Computed values

TiPtPd2 in P4/mmm by r²SCAN (remark: without LO-TO splitting) => highest zone-center phonon 212 cm-1
Al1 Ga3 La2 Zn4 in C222, orthorhombic by optB88-vdW => theoretical band gap 0.00 eV